DFT results

HSE06 predicts that tetragonal Y3PON4 [I4/mcm] has a calculated energy band gap of 2.68 eV.
HSE06 predicts that tetragonal Li4Zn2GaNbS8 [P-42m] has a calculated energy band gap of 0.39 eV.
HSE06 predicts that monoclinic WTeSe [C2/m] has a calculated energy band gap of 0.00 eV.
HSE06 gives Sr9Bi2Te6 [C2/m] a calculated energy band gap of 0.64 eV.